Simulation summary

Calculations on a sheet of zinc molybdate (C2/c) (2 layers thick) with HISS yield an EA of 4.65 eV.
With r2SCAN meta-GGA, we obtain for the (101) surface of Ga2Te5 (I4/m) (15.4 Å film) an EA of 4.33 eV.
With r2SCAN meta-GGA, we obtain for the (100) surface of K2PtSb2 (Cmcm) (6.9 Å film) an EA of 1.59 eV.
With DFT-LDA, we obtain for the (001) facet of MgY2F8 (magnesium yttrium fluoride) (C2/m) (8.6 Å thick film) an EA of 1.79 eV.
Calculations on the copper sulfate (101) surface (P-42c) (7.9 Å thick film) with HSE06 hybrid DFT yield an EA of 5.76 eV.
Calculations on the (010) facet of Ba2CaUO6 (barium calcium uranium oxide) (P21/c) (12.2 Å thick film) with DFT-LDA yield an EA of 3.57 eV.
Calculations on the (100) facet of K3NiO2 (potassium nickel oxide) (P42/mnm) (6.0 Å thick film) with r2SCAN meta-GGA yield an EA of 1.55 eV.
Calculations on the (100) surface of Sr2CuCrO3S (P4/nmm) (9.7 Å film) with GGA-PBEsol yield an EA of 2.46 eV.
With rVV10, we obtain for the (100) surface of Sb2OS2 (Cmc21) (7.7 Å film) (remark: doubtful: the cells may differ in a second way, such as a distortion that only some of them made, so their differences needn't come from the stated change) an EA of 4.09 eV.
With HISS, we obtain for the CdAg2SiSSe3 (010) surface (Cm) (4.1 Å thick film) an EA of 3.12 eV.
Calculations on a sheet of tin sesquisulfide (P21/m) (1 ML) with DFT-LDA yield an EA of 4.89 eV. Experiment gives Sn2S3 (Pnma) an electron affinity of 3.56 eV (single crystal, 300 K, XPS and IPES).
Calculations on a (010) film of copper indium sulfide (approximately 8 Å thick, indexed in the ordered unit cell, with Se on the outermost S sites) with MGGAC yield an EA of 4.19 eV.
With rev-vdW-DF2, we obtain for the (11-20) facet of AlBiS2 (aluminum bismuth sulfide) (R-3m) (10.5 Å thick film) an EA of 4.63 eV.
With N12-SX, we obtain for a sheet of BiSbS3 (C2/m) (1 ML) an EA of 4.38 eV.
With WC, we obtain for a (11-20) film of Ca2SF2 (approximately 10 Å thick, indexed in the ordered unit cell, with Pb on the outermost Ca sites) an EA of 2.74 eV.
Calculations on the (100) facet of In4GaN5 (indium gallium nitride) (Imm2) (5.2 Å thick film) with r2SCAN+SOC yield an EA of 4.51 eV.
With HSE06 hybrid DFT, we obtain for the (110) facet of CaGaI3 (calcium gallium iodide) (C2/m) (12.9 Å thick film) an EA of 2.45 eV.
Calculations on the (100) facet of CsPb2F5 (cesium lead fluoride) (I4/mmm) (7.1 Å thick film) with r2SCAN meta-GGA (remark: doubtful: the cell's symmetry or starting geometry may have kept it from a lower structure) yield an EA of 1.94 eV.
With r2SCAN+D3(BJ), we obtain for the (11-20) facet of Y2PtTe (yttrium platinum telluride) (R-3m) (6.1 Å thick film) an EA of 3.13 eV.
Calculations on the In5PAs2Sb2 (100) surface (Imm2) (4.4 Å thick film) with r2SCAN meta-GGA yield an EA of 3.55 eV.
With r2SCAN+D4, we obtain for the potassium hexafluoroarsenate (010) surface (C2/m) (3.8 Å thick film) an EA of 2.81 eV.
With DFT-LDA, we obtain for the (11-20) facet of KPbP (potassium lead phosphide) (P63mc) (8.3 Å thick film) an EA of 2.90 eV.
Calculations on a sheet of Zr2Hf3S2Se8 (Cm) (2 layers thick) with HSEsol+SOC yield an EA of 5.03 eV.
Calculations on the ZnCaPH (11-20) surface (R-3m) (4.0 Å thick film) with GGA-PBEsol yield an EA of 2.65 eV.
With MS2, we obtain for a sheet of PoBiBr (P3m1) (2 layers) (remark: doubtful) an EA of 3.83 eV.
With GGA-PBEsol, we obtain for the Ag2SiTe3 (010) surface (Cc) (13.3 Å thick film) an EA of 4.74 eV.
With r2SCAN meta-GGA, we obtain for the GeSi3 (100) surface (Pmmn) (5.8-Å-thick slab passivated with hydrogen) an EA of 3.19 eV.
With r2SCAN+rVV10, we obtain for a sheet of Ga2TeSe (Pnma) (2 layers thick) an EA of 3.89 eV.
Calculations on the (0001) surface of Na3ScBr6 (P-31c) (12.9 Å film) with r2SCAN meta-GGA yield an EA of 3.92 eV.
With HISS, we obtain for a sheet of Bi2Sb2S3Te3 (P2/m) (1 ML) an EA of 4.86 eV.
Calculations on the (110) facet of KAg3Te2 (potassium silver telluride) (C2/m) (8.6 Å thick film) with r2SCAN meta-GGA yield an EA of 2.97 eV.
Calculations on the (100) surface of LaBiO2Te (I4mm) (8.1 Å film) with WC yield an EA of 2.51 eV.